Computed values

K₂NaCrO₄ in I4̄ by HSE → calculated VBM–CBM gap 2.49 eV
ordered Ba₀.₇₅Ca₀.₂₅Te in P2/c by r2SCAN+rVV10 → compression modulus 34 GPa
RbPbNbO₄ in P2₁/m by r²SCAN → niobium electric field gradient (Vzz) 3.02 ×10²¹ V/m², EFG asymmetry parameter η at the Nb site 0.82, modulus of the niobium nuclear quadrupole coupling e²Qq/h 23.3 MHz, highest ν_NQR(Nb) 3.67 MHz
Hg2Cd3SeS4 in I-4m2 by GW (G₀W₀@r2SCAN) → calculated VBM–CBM gap 1.08 eV
CaPd₈Cu₄ in I4/mmm by r²SCAN → average atomic basin volume of calcium from Bader analysis 12.8 Å^3, average atomic basin volume of palladium from Bader analysis 16.9 Å^3, average atomic basin volume of copper from Bader analysis 11.6 Å^3
ScNb₂Si₂ in P4/mbm by r²SCAN → shear modulus 122 GPa, modulus of elasticity 294 GPa, Poisson ratio (ν) 0.20, density ρ 5.80 g/cm3, bulk modulus of elasticity 165 GPa, universal anisotropy index (5G_V/GR + KV/KR − 6) 0.07
Ca₃Pd₃Zn in Cmcm by r²SCAN → free-carrier plasma frequency 3.73 eV, root-mean-square Fermi velocity 5.78 ×10⁵ m/s, ρ0λ product 21.4 ×10⁻¹⁶ Ω m², ωp,min 3.37 eV, highest plasma frequency ωp in any direction 4.22 eV, resistivity × MFP along the best axis 17.8 ×10⁻¹⁶ Ω m²
ordered Rb₀.₅K₀.₅AsS₂ in C2 by r2SCAN+rVV10 → electron DOS mass mde 1.2 m₀, conduction band effective density of states Nc at 300 K 3.2e+19 per cm³, energy separation to the next conduction band 0.06 eV, effective mass (holes) 4.1 m₀, hole DOS effective mass 7.9 m₀, hole effective density of states (Nv) at 300 K 5.5e+20 per cm³
TmRuB2 in Pnma by r²SCAN → free-carrier plasma frequency 2.16 eV, root-mean-square Fermi velocity 1.87 ×10⁵ m/s, ρ0λ product 21.8 ×10⁻¹⁶ Ω m², ωp,min 2.02 eV, highest plasma frequency ωp in any direction 2.30 eV, resistivity × MFP along the best axis 19.5 ×10⁻¹⁶ Ω m²
Na₃NpGe₂Te₆ in C2/m by r2SCAN+rVV10 → Te 5s orbital occupancy per atom 1.7, occupied Te 5s band center relative to the Fermi level -10.49 eV, Te 5p orbital occupancy per atom 4.5, occupied Te 5p band center relative to the Fermi level -1.87 eV
Zn₆InGa₁₂ in R3̄m by r²SCAN → average partial charge on zinc by Bader partitioning 0.04 e, average partial charge on indium by Bader partitioning 0.17 e, average partial charge on gallium by Bader partitioning -0.04 e
KCr₂ThO₈ in C2 by r2SCAN+U → nearest-neighbour bond length d(Cr–O) 1.59 Å, nearest-neighbour bond length d(Th–O) 2.27 Å, nearest-neighbour bond length d(K–O) 2.89 Å
Y₂Au₂Sn in P4/mbm, 119Sn Mössbauer spectrum by r²SCAN → Sn isomer shift relative to CaSnO₃ or SnO₂ 1.97 mm/s, QS(Sn) -0.25 mm/s, tin electric field gradient (Vzz) 3.07 ×10²¹ V/m², EFG asymmetry parameter η at the Sn site 0.00
Ag3Al4 in I4mm by r²SCAN → reflectance dip wavelength 740 nm, R at the reflectance dip 76 %
Ba₂In₁₅Sn₂ in R3̄m by r²SCAN → unscreened free-electron (Drude) plasma energy 4.10 eV, lowest plasmon frequency 10.78 eV, plasmonic figure of merit −ε′/ε″ at 633 nm 1.1, αs (opaque sample) 19 %, visible light transmission (VLT) through a 10 nm film 14 %, width of the energy range where the principal components of Re ε differ in sign 0.00 eV
CuPSe2 in Pnma by r²SCAN → ΔHf -0.11 eV atom⁻¹